Computed values

Compound, Space group, Functional, Average distance d_avg from F to the 6 nearest atoms [Å]
monoclinic Ba2FN2, C2/c, r2SCAN meta-GGA, 2.942